According to DFT-PBEsol, Ti2Ir6B [Fm-3m] has a volume of 13.6 Å³/atom. According to MACE-MPA-0 (machine-learned potential), Ge4Sn2SeTe5 [P3m1] has a volume of 29.3 Å³/atom.